Computed values

Crystal & Space group & System & Method & Remark & Magnetic moment [μ_B/atom] & experimental value \\
\hline
Ba2Co2OSe2F2 & I4/mmm & - & PBEsol & - & 0.63 & - \\
Fe3Al & Fm-3m & +2% biaxial strain in the (001) plane, other dimensions held & WC & - & 1.59 & unstrained Fe3Al (Fm-3m): saturation moment per atom 1.3 μB \\
Rh10NiPt & I4/mmm & - & vdW-DF2 & - & 0.12 & - \\
Zn3CoN & P4/mmm & uniaxial strain ε = +2% along [001] & r2SCAN & - & 0.18 & - \\
Fe3CoSn8 & P422 & - & vdW-DF-C09 & not the ground state & 0.48 & - \\
TiMoS3Te & P3m1 & at 4 GPa & rVV10 & - & 0.10 & - \\
MnSnS4 & P2/m & applied [010]–[001] shear of +1.5% & vdW-DF-C09 & - & 0.49 & - \\
BaMnSO & P21/m & - & LDA+U & - & 0.00 & - \\